Calculated properties

| Formula | System | Theory | Remark | Result |
|---|---|---|---|---|
| Cl interstitial in amorphous In-Ga-Zn-O (In:Ga:Zn = 2:3:1) | mean value over the sites | DD-PBE0 + transition-state theory with r²SCAN prefactors | a learned potential made the glass; not checked against measurements; a lower hop is often missed; one hop doesn't show how mobile it is | lg of the lowest-barrier Cl migration-hop rate in s⁻¹, charge -1, at 100 °C -2.4; lg of the lowest-barrier Cl migration-hop rate in s⁻¹, charge -1, at 250 °C 2.0; lg of the lowest-barrier Cl migration-hop rate in s⁻¹, charge -1, at 400 °C 4.4 |
| an O vacancy holding two H in amorphous In-Ga-Zn oxide (In:Ga:Zn = 3:2:1) | mean over sites | HISS + transition-state theory with r²SCAN prefactors | a learned potential made the glass; not checked against measurements; in r2SCAN it would probably ionise first at some sites; leaves out hops that are too fast for the theory, which lowers the mean | log10 hopping rate [s⁻¹], easiest (lowest-E_a) H hop among metals, charge 0, 100 °C 0.4 |
| H interstitial in amorphous Ga-Sn-Zn-O (Ga:Sn:Zn = 1:2:4) | mean value over the sites | HSE06 (relaxed in HSE06) + transition-state theory with r²SCAN prefactors | a learned potential made the glass; not checked against measurements; a larger cell would probably lower r2SCAN's barrier at some sites | base-10 logarithm of the transition-state-theory rate (per second) for metal-bound H to hydroxyl conversion over the lowest barrier, q = -1, 100 °C 2.7; base-10 logarithm of the transition-state-theory rate (per second) for metal-bound H to hydroxyl conversion over the lowest barrier, q = -1, 250 °C 5.7; base-10 logarithm of the transition-state-theory rate (per second) for metal-bound H to hydroxyl conversion over the lowest barrier, q = -1, 400 °C 7.5 |
| O interstitial in amorphous In-Ga-Zn-O (In:Ga:Zn = 2:1:2) | mean value over the sites | r²SCAN + transition-state theory | a learned potential made the glass; not checked against measurements; it may sooner change its charge at most sites; a lower hop is often missed | lg of the lowest-barrier O-O bond exchange rate to another O pair in s⁻¹, charge 0, at 100 °C -0.7; lg of the lowest-barrier O-O bond exchange rate to another O pair in s⁻¹, charge 0, at 250 °C 3.3; lg of the lowest-barrier O-O bond exchange rate to another O pair in s⁻¹, charge 0, at 400 °C 5.5 |
| H interstitial in amorphous In-W-Zn-O (In:W:Zn = 3:1:2) | mean value over the sites | DD-PBE0 + transition-state theory with r²SCAN prefactors | a learned potential made the glass; not checked against measurements | log10 of the intersite proton jump rate in Hz at 100 °C, lowest-barrier hop between O sites, charge state +1 4.1; log10 of the intersite proton jump rate in Hz at 250 °C, lowest-barrier hop between O sites, charge state +1 6.6; log10 of the intersite proton jump rate in Hz at 400 °C, lowest-barrier hop between O sites, charge state +1 8.0 |
| substitutional F at the O site in a-InGaZnO with In:Ga:Zn = 2:1:3 | mean value over the sites | HSE06 (relaxed in HSE06) + transition-state theory with r²SCAN prefactors | a learned potential made the glass; not checked against measurements; a lower hop is often missed; one hop doesn't show how mobile it is | lg of the lowest-barrier F migration-hop rate in s⁻¹, charge +1, at 100 °C -12.9; lg of the lowest-barrier F migration-hop rate in s⁻¹, charge +1, at 250 °C -5.6; lg of the lowest-barrier F migration-hop rate in s⁻¹, charge +1, at 400 °C -1.6 |
| Cl interstitial in amorphous In2O3 | mean value over the sites | HISS + transition-state theory with r²SCAN prefactors | a learned potential made the glass; not checked against measurements; a lower hop is often missed; one hop doesn't show how mobile it is | lg of the lowest-barrier Cl migration-hop rate in s⁻¹, charge -1, at 100 °C -12.1; lg of the lowest-barrier Cl migration-hop rate in s⁻¹, charge -1, at 250 °C -4.9; lg of the lowest-barrier Cl migration-hop rate in s⁻¹, charge -1, at 400 °C -0.9 |
| Cl_O defect in a-In-Zn-O (In/Zn = 1/3) | mean value over the sites | r²SCAN + transition-state theory | a learned potential made the glass; not checked against measurements; a lower hop is often missed; one hop doesn't show how mobile it is | lg of the lowest-barrier Cl migration-hop rate in s⁻¹, charge +1, at 100 °C -13.1; lg of the lowest-barrier Cl migration-hop rate in s⁻¹, charge +1, at 250 °C -5.6; lg of the lowest-barrier Cl migration-hop rate in s⁻¹, charge +1, at 400 °C -1.5 |
| a-In-Ga-O (In:Ga = 1:2) containing an F_i defect | mean value over the sites | HISS + transition-state theory with r²SCAN prefactors | a learned potential made the glass; not checked against measurements; a lower hop is often missed; one hop doesn't show how mobile it is | lg of the lowest-barrier F migration-hop rate in s⁻¹, charge -1, at 100 °C -2.6; lg of the lowest-barrier F migration-hop rate in s⁻¹, charge -1, at 250 °C 1.9; lg of the lowest-barrier F migration-hop rate in s⁻¹, charge -1, at 400 °C 4.3 |
| F on O's site in amorphous Ga-Zn oxide (Ga:Zn = 1:1) | mean over sites | DD-PBE0 + transition-state theory with r²SCAN prefactors | a learned potential made the glass; not checked against measurements; a lower hop is often missed; one hop doesn't show how mobile it is | lg of the lowest-barrier F migration-hop rate in s⁻¹, charge +1, at 100 °C -8.4; lg of the lowest-barrier F migration-hop rate in s⁻¹, charge +1, at 250 °C -2.3; lg of the lowest-barrier F migration-hop rate in s⁻¹, charge +1, at 400 °C 1.2 |
| substitutional fluorine impurity (F_O) in amorphous Ga2O3 | mean value over the sites | r²SCAN + transition-state theory | a learned potential made the glass; not checked against measurements; a lower hop is often missed; one hop doesn't show how mobile it is | lg of the lowest-barrier F migration-hop rate in s⁻¹, charge +1, at 100 °C -6.0; lg of the lowest-barrier F migration-hop rate in s⁻¹, charge +1, at 250 °C -0.7; lg of the lowest-barrier F migration-hop rate in s⁻¹, charge +1, at 400 °C 2.2 |
| an O vacancy holding two H in amorphous InGaZnO4 (cooled at 270 K/ps) | mean over sites | HISS + transition-state theory with r²SCAN prefactors | a learned potential made the glass; not checked against measurements; in r2SCAN it would probably ionise first at some sites; a larger cell would probably lower r2SCAN's barrier at some sites | lg of the lowest-barrier 2 metal–H → H2 rate in s⁻¹, 0 charge state, 400 °C -0.3 |
| an O vacancy in amorphous In-Ga oxide (In:Ga = 2:1) | mean over sites | r²SCAN + transition-state theory | a learned potential made the glass; not checked against measurements; leaves out hops that are too fast for the theory, which lowers the mean | log10 of the vacancy hop rate (s⁻¹), lowest-barrier hop, charge state +2, 100 °C 5.5; log10 of the vacancy hop rate (s⁻¹), lowest-barrier hop, charge state +2, 250 °C 7.7 |
| a-Ga-Zn-O (Ga:Zn = 5:1) containing an O_i defect | mean value over the sites | DD-PBE0 + transition-state theory with r²SCAN prefactors | a learned potential made the glass; not checked against measurements; it may sooner change its charge at most sites; a lower hop is often missed | lg of the lowest-barrier O-O bond exchange rate to another O pair in s⁻¹, charge 0, at 100 °C -7.5; lg of the lowest-barrier O-O bond exchange rate to another O pair in s⁻¹, charge 0, at 250 °C -1.6; lg of the lowest-barrier O-O bond exchange rate to another O pair in s⁻¹, charge 0, at 400 °C 1.7 |
| interstitial H in amorphous In-Ga-Zn oxide (In:Ga:Zn = 5:1:3) | mean over sites | HISS + transition-state theory with r²SCAN prefactors | a learned potential made the glass; not checked against measurements; leaves out hops that are too fast for the theory, which lowers the mean | log10 of the intersite proton jump rate in Hz at 400 °C, lowest-barrier hop between O sites, charge state +1 7.4 |
| substitutional H on an O site in amorphous indium silicon oxide (In/Si = 5/1) | mean value over the sites | HISS + transition-state theory with r²SCAN prefactors | a learned potential made the glass; not checked against measurements; in r2SCAN it would probably ionise first at some sites | log10 hopping rate [s⁻¹], easiest (lowest-E_a) H hop among metals, charge +1, 100 °C -6.2; log10 hopping rate [s⁻¹], easiest (lowest-E_a) H hop among metals, charge +1, 250 °C -0.6; log10 hopping rate [s⁻¹], easiest (lowest-E_a) H hop among metals, charge +1, 400 °C 2.5 |